Computed values

At the LAK on r2SCAN geometries level, a Zn atom (bonded to 3 O at 1.84 to 1.90 Å) in low-density a-InGaZnO4 model with ρ = 5.24 g·cm⁻³ (defect-free, melt-quenched sample 4) (remark: such values missed their lab check; a learned potential made the glass) shows a quadrupole coupling C_Q of ⁶⁷Zn of 55.7 MHz.